DFT results

Task: estimate the r2SCAN with HSE06 band edges result for S on Al's site in BaAl4S7 (Pmn21) (site 4b at 0.25 0.18 0.42) (remark: further charges may be stable).
Answer: ZPL position for hole capture by a center of charge -3 2.31 eV, relaxation energy for hole capture in charge state -3 0.61 eV, mean phonon energy E_ph for capture of a hole by the -3 charge state 31 meV, lower bound on the Huang–Rhys factor S for hole capture in charge state -3 19.4, classical hole capture barrier (q = -3) 1.19 eV and emission maximum assuming radiative hole capture by a center of charge -3 1.70 eV

Q: What does r2SCAN+rVV10 on a learned potential's paths give for Li migration by the vacancy mechanism in LiSc3Br8 (R-3m) (path: the easiest)?
A: The energy barrier E_mig for migration confined to the ion's own sites is 0.61 eV.

Q: What does r2SCAN with HSE06 band edges give for P on Si's site in Ba2Si3O8 (P21) (site 2a at 0.15 0.02 0.39, in the growth that favours it most)?
A: The formation energy at the VBM for charge state +1 is -2.98 eV and the formation energy at the VBM for charge state -1 is 7.13 eV.

Q: What does DD-RSH-CAM give for S vacancy in spinel Y2MgS4 (Fd-3m) (remark: further charges may be stable)?
A: The (2+/+) thermodynamic transition level above the valence band edge is 2.71 eV, the (2+/+) thermodynamic transition level below the conduction band edge is 0.75 eV, the (+/0) thermodynamic transition level above the valence band edge is 3.18 eV and the (+/0) thermodynamic transition level below the conduction band edge is 0.27 eV.

Q: What does DFT (r2SCAN) give for B6O18RhSr6Y(10-11) surface (#148) (terminated by a half layer of YO2 over B)?
A: The offset of occupied surface levels above the VB edge is 0.64 eV, the depth of empty surface states below the conduction band minimum is 0.42 eV and the directionally averaged tensile surface stress is -0.7 N/m.

Q: What does r2SCAN+U give for Fe7O24P6(010) surface (#2) (terminated by O (out of FeO3) over FeO2 (out of FeO3) and P)?
A: The directionally averaged tensile surface stress is 2.1 N/m.

Q: What does PBE0 give for Li on Al's site next to Li on Al's site in wurtzite AlN (P63mc) (remark: Li_Al–Li_Al can rearrange into a lower defect)?
A: The (-/2-) thermodynamic transition level above the valence band edge is 2.09 eV and the (2-/3-) thermodynamic transition level above the valence band edge is 2.57 eV.

Q: What does hybrid DFT (HSE06) give for the (10-1) surface of Ca2ScRuO6 (P21/c) (ending in O over O and O, from the bulk band edges)?
A: The CBM depth below vacuum is 4.18 eV.